When Bi3S3Se2 (I4/mmm) is calculated with r²SCAN+D3(BJ) (remark: doubtful: this method may have relaxed the cell to another structure than the given one), the heat of formation is -0.13 eV/atom. When Ta2Hf2Se7Te (Pm) is calculated with PET-OMAD-S (machine-learned potential) (remark: doubtful: it includes the strain energy of another functional's geometry), the heat of formation is -0.97 eV/atom. When Pt8TaZr (Cmmm) is calculated with r2SCAN, the heat of formation is -0.39 eV/atom. When In3MgBa4 (R-3m) is calculated with PET-OMat-S (machine-learned potential), the heat of formation is -0.33 eV/atom.